DFT results

cubic Fe3In intermetallic (Pm-3m, #221) by rSCAN -> ΔH_f 0.14 eV per atom
rhombohedral TlInV2O6 (thallium indium vanadium oxide) (R-3, #148), ordered R-3 structure with 0% unlike-atom pairs by optB86b-vdW (remark: doubtful: it includes the strain energy of another functional's geometry) -> ΔH_f -1.66 eV per atom